At the PBE+D3(BJ) level, a nanosheet of HfSnSe4 [C2/m, No. 12] (1-layer) shows a work function Φ of 5.8 eV. At the PET-OMAD-S (machine-learned potential) level, neutral V_S in beta-NaS (S-rich environment, 32 atoms per supercell) shows an energy of formation of 0.8 eV. According to WC, a MoFe2B4(001) slab [Immm, No. 71] (12.5 Å thick) (remark: doubtful: it includes the strain energy of another functional's geometry) has a γ_surf of 2.8 J m-2. According to DFT (PBE), CdZn2S3 [R3, No. 146] has a cell parameter a of 6.849 Å and a c-axis length of 19.47 Å.